* amorphous In-Zn-O with In:Zn = 1:1, O atom (bonded to 2 In and 1 Zn; 3.93 Å from the defect) at an O vacancy with one H 2.3 Å away (charge -1; as H on metal; the missing O was bonded to 1 In and 3 Zn; the metals nearest to the vacant site are In at 1.5 Å, Zn at 1.7 Å, Zn at 1.9 Å, Zn at 2.4 Å and Zn at 3.4 Å): DFT (r2SCAN) (remark: such values missed their lab check; a learned potential made the glass; it may ionize in a larger cell; metals trap two of the electrons, and in HSE06 such forms are almost never as stable as charge +1) ¹⁷O quadrupole coupling constant (C_Q) -3.83 MHz, η$_{Q}$ 0.87
* amorphous In-Ga-Zn oxide (In:Ga:Zn = 1:3:2), O atom (bonded to 1 In and 2 Ga; 2.83 Å from the defect) at an O vacancy (charge +2; the missing O was bonded to 3 Ga and 1 Zn; nearest metals Ga at 2.1 Å, Ga at 2.3 Å, Ga at 2.3 Å, Zn at 2.4 Å and Ga at 3.0 Å): HSE06 on r²SCAN geometries (remark: such values missed their lab check; a learned potential made the glass) ¹⁷O quadrupole coupling constant (C_Q) 5.77 MHz
* amorphous Ga-Zn-O with Ga:Zn = 1:1, O atom (bonded to 2 Ga and 1 Zn; 2.93 Å from the defect) at an O vacancy holding two H (charge +2; as one H on metal and a hydroxyl; the missing O was bonded to 2 Ga and 1 Zn; nearest metals Ga at 1.8 Å, Zn at 2.2 Å, Ga at 2.9 Å, Zn at 3.1 Å and Ga at 3.2 Å): LAK on r²SCAN geometries (remark: such values missed their lab check; a learned potential made the glass) ¹⁷O quadrupole coupling constant (C_Q) 4.75 MHz
* amorphous Ga-Zn-O with Ga:Zn = 2:1, O atom (bonded to 2 Ga and 1 Zn at 1.85 to 1.98 Å) (the higher in coupling of 2 such), pristine structure from quench run 3: LAK on r²SCAN geometries (remark: such values missed their lab check; a learned potential made the glass) ¹⁷O quadrupole coupling constant (C_Q) 5.32 MHz
* amorphous In-Zn-O with In:Zn = 5:1, O atom (bonded to 4 In at 2.08 to 2.23 Å), pristine structure from quench run 4: r²SCAN with semicore states (remark: such values missed their lab check; a learned potential made the glass) ¹⁷O quadrupole coupling constant (C_Q) 2.80 MHz
* amorphous In-Ga-O with In:Ga = 1:5, O atom (bonded to 3 Ga; 3.27 Å from the defect) at interstitial H (charge +1; as a hydroxyl; nearest metals Ga at 2.3 Å, Ga at 2.5 Å, Ga at 2.5 Å, Ga at 2.7 Å and Ga at 3.2 Å): DFT (r2SCAN) (remark: such values missed their lab check; a learned potential made the glass) ¹⁷O quadrupole coupling constant (C_Q) 3.17 MHz, η$_{Q}$ 0.63
* amorphous In-Ga-Zn oxide (In:Ga:Zn = 1:3:6), O atom (bonded to 1 In and 3 Zn at 1.92 to 2.24 Å), defect-free, quenched sample 5: r²SCAN with semicore states (remark: such values missed their lab check; a learned potential made the glass) ¹⁷O quadrupole coupling constant (C_Q) -2.17 MHz
* amorphous Ga-Zn-O with Ga:Zn = 5:1, O atom (bonded to 3 Ga at 1.80 to 1.91 Å), pristine structure from quench run 7: r²SCAN with semicore states (remark: such values missed their lab check; a learned potential made the glass) ¹⁷O quadrupole coupling constant (C_Q) 4.87 MHz
* amorphous In-Ga oxide (In:Ga = 1:1), O atom (bonded to 1 In and 2 Ga; 3.43 Å from the defect) at an O vacancy with one H 4.3 Å away (charge -1; as H on metal; the missing O was bonded to 1 In and 2 Ga; the metals nearest to the vacant site are Ga at 1.6 Å, Ga at 1.7 Å, In at 1.8 Å, Ga at 2.7 Å and Ga at 4.2 Å): LAK on r²SCAN geometries (remark: such values missed their lab check; a learned potential made the glass; metals trap two of the electrons, and in HSE06 such forms are almost never as stable as charge +1) ¹⁷O quadrupole coupling constant (C_Q) 3.61 MHz
* amorphous In-Ga-Zn oxide (In:Ga:Zn = 1:2:1), O atom (bonded to 3 Ga; 2.88 Å from the defect) at an O vacancy holding one H (charge -1; as H on metal; the missing O was bonded to 1 In and 2 Ga; nearest metals Ga at 1.7 Å, Ga at 2.1 Å, Ga at 2.5 Å, In at 3.2 Å and In at 3.4 Å): DFT (r2SCAN) (remark: such values missed their lab check; a learned potential made the glass; metals trap two of the electrons, and in HSE06 such forms are almost never as stable as charge +1; includes a lasting rearrangement of the glass) ¹⁷O quadrupole coupling constant (C_Q) 5.50 MHz, η$_{Q}$ 0.65
* amorphous In-Ga oxide (In:Ga = 3:1), O atom (bonded to 2 In and 1 Ga; 3.65 Å from the defect) at an O vacancy (charge +2; the missing O was bonded to 3 In; nearest metals In at 2.5 Å, In at 2.6 Å, In at 2.9 Å, Ga at 3.1 Å and In at 3.2 Å): HSE06 on r²SCAN geometries (remark: such values missed their lab check; a learned potential made the glass; includes a lasting rearrangement of the glass) ¹⁷O quadrupole coupling constant (C_Q) -3.01 MHz
* amorphous In-Ga-Zn-O (In:Ga:Zn = 3:2:1), O atom (bonded to 1 In, 2 Ga and 1 Zn; 2.83 Å from the defect) at an O vacancy holding one H (charge -1; as H on metal; the missing O was bonded to 2 In, 1 Ga and 1 Zn; nearest metals Ga at 2.1 Å, In at 2.1 Å, Zn at 2.5 Å, In at 2.5 Å and In at 3.6 Å): HSE06 on r²SCAN geometries (remark: such values missed their lab check; a learned potential made the glass; metals trap two of the electrons, and in HSE06 such forms are almost never as stable as charge +1; includes a lasting rearrangement of the glass) ¹⁷O quadrupole coupling constant (C_Q) 3.05 MHz
* amorphous In-Zn-O with In:Zn = 2:1, O atom (bonded to 2 In and 2 Zn; 3.42 Å from the defect) at an O vacancy holding one H (charge +1; as H on metal; the missing O was bonded to 1 In and 2 Zn; nearest metals Zn at 1.9 Å, In at 1.9 Å, Zn at 2.4 Å, In at 3.4 Å and In at 3.5 Å): HSE06 on r²SCAN geometries (remark: such values missed their lab check; a learned potential made the glass; the sign means little, as η is near 1) ¹⁷O quadrupole coupling constant (C_Q) 1.59 MHz
* amorphous In-Ga-O with In:Ga = 2:1, O atom (bonded to 2 In and 1 Ga; 2.14 Å from the defect) at an O vacancy (charge +2; the missing O was bonded to 2 In and 1 Ga; nearest metals Ga at 2.0 Å, In at 2.0 Å, In at 2.5 Å, In at 3.4 Å and In at 3.4 Å): LAK on r²SCAN geometries (remark: such values missed their lab check; a learned potential made the glass) ¹⁷O quadrupole coupling constant (C_Q) 5.72 MHz
* amorphous In-Ga-Zn-O (In:Ga:Zn = 2:3:1), O atom (bonded to 1 In, 1 Ga and 1 Zn at 1.84 to 2.13 Å), pristine structure from quench run 3: LAK on r²SCAN geometries (remark: such values missed their lab check; a learned potential made the glass) ¹⁷O quadrupole coupling constant (C_Q) -3.41 MHz
* amorphous-phase InGaZnO$_{4}$, O atom (bonded to 4 Zn; 2.78 Å from the defect) at an O vacancy with one H 4.0 Å away (charge -1; as H on metal; the missing O was bonded to 1 In, 1 Ga and 1 Zn; the metals nearest to the vacant site are Ga at 1.4 Å, In at 1.7 Å, Zn at 2.2 Å, Zn at 3.3 Å and In at 3.5 Å): HSE06 on r²SCAN geometries (remark: such values missed their lab check; a learned potential made the glass; metals trap two of the electrons, and in HSE06 such forms are almost never as stable as charge +1) ¹⁷O quadrupole coupling constant (C_Q) 2.69 MHz